First-principles data

According to ωB97M-V//PBE0-D3(BJ), the gas-phase reaction ScEt3 → ScHEt2 + C2H4 (remark: not checked against measurements) has a reaction enthalpy at 298 K of 115.1 kJ/mol, a Gibbs energy of reaction at 298 K and 1 bar of 71 kJ/mol, a Gibbs energy of reaction at 500 K and 1 bar of 40 kJ/mol and a Gibbs energy of reaction at 700 K and 1 bar of 9 kJ/mol.
According to CCSD(T)//PBE0-D3(BJ), the gas-phase reaction Al(MeCp)Cl2 → AlCl2 + MeCp (remark: not checked against measurements) has a reaction enthalpy at 298 K of 332.2 kJ/mol.
According to ωB97M(2)//PBE0-D3(BJ), the gas-phase reaction TiEt4 + H2O → TiEt3(OH) + C2H6 (remark: not checked against measurements) has a reaction enthalpy at 298 K of -186.9 kJ/mol.
According to r2SCAN-D4//ωB97X-D3(BJ), the gas-phase ligand exchange BBr3 + AlH3 → BHBr2 + AlH2Br (remark: not checked against measurements) has a reaction enthalpy at 298 K of -100.0 kJ/mol.